Simulation summary

MgHgS2 (P-4m2) was studied in HSE, where its magnetic moment per atom equals 0.00 Bohr magnetons per atom.
Within r²SCAN, elpasolite Cs$_2$NaScF$_6$ is found to have a magnetic moment per atom of 0.00 Bohr magnetons per atom.
Ag$_3$Sn$_2$Ge$_3$P$_6$ (No. 217) was studied in r²SCAN+rVV10, where its magnetic moment per atom equals 0.00 Bohr magnetons per atom.
Within r²SCAN, Hf$_6$ON$_2$ (No. 162) is found to have a magnetic moment per atom of 0.00 Bohr magnetons per atom.
Within r²SCAN, Li$_2$Al$_4$NbVN$_8$ (No. 4) is found to have a magnetic moment per atom of 0.00 Bohr magnetons per atom.
Within r²SCAN, Zn7Mn9S16 (P-4) is found to have a magnetic moment per atom of 0.16 Bohr magnetons per atom.
Within optB86b-vdW, BiRu$_3$IrTe$_3$Se$_4$ (No. 146) is found to have a magnetic moment per atom of 0.00 Bohr magnetons per atom.
Within r²SCAN, La2FeN2 (I4/mmm) (remark: the magnetic order is undecided) is found to have a magnetic moment per atom of 0.00 Bohr magnetons per atom.
Within r²SCAN+U, Mn$_2$PdO$_6$ (No. 60) is found to have a magnetic moment per atom of 0.00 Bohr magnetons per atom.
TaNiOs (No. 62) was studied in r²SCAN, where its magnetic moment per atom equals 0.00 Bohr magnetons per atom.
Within r²SCAN, antiperovskite Ca$_3$SnO (No. 221) is found to have a magnetic moment per atom of 0.00 Bohr magnetons per atom.
NbMoO$_4$ (No. 19) was studied in r²SCAN+U, where its magnetic moment per atom equals 0.00 Bohr magnetons per atom.
GeSb$_2$Se$_4$ (No. 160) was studied in r²SCAN+rVV10, where its magnetic moment per atom equals 0.00 Bohr magnetons per atom.
Within r²SCAN, ZnGa$_4$Se$_5$ (No. 164) is found to have a magnetic moment per atom of 0.00 Bohr magnetons per atom.
Cu2WS4 (P-42c) was studied in r²SCANh, where its magnetic moment per atom equals 0.00 Bohr magnetons per atom.
Within r²SCAN, Mg2B (P-3m1) is found to have a magnetic moment per atom of 0.00 Bohr magnetons per atom.
Within r²SCAN, BaPbAl$_4$O$_8$ (No. 40) is found to have a magnetic moment per atom of 0.00 Bohr magnetons per atom.
Within GGA-PBEsol, GaHf$_2$TaO$_8$ (No. 121) is found to have a magnetic moment per atom of 0.00 Bohr magnetons per atom.
Ga$_4$Si$_3$O$_{12}$ (No. 122) was studied in r²SCAN, where its magnetic moment per atom equals 0.00 Bohr magnetons per atom.
Within r²SCAN+U+rVV10, BeCo2O4 (Pnma) is found to have a magnetic moment per atom of 0.00 Bohr magnetons per atom.
La2TaNbO8 (Cm) was studied in r²SCAN, where its magnetic moment per atom equals 0.00 Bohr magnetons per atom.
SrPbLuTaO6 (P21) was studied in HSE, where its magnetic moment per atom equals 0.00 Bohr magnetons per atom.
Si7Se12S2 (I-4) was studied in HSE, where its magnetic moment per atom equals 0.00 Bohr magnetons per atom.
InIrS$_3$ (No. 141) was studied in GGA-PBEsol, where its magnetic moment per atom equals 0.00 Bohr magnetons per atom.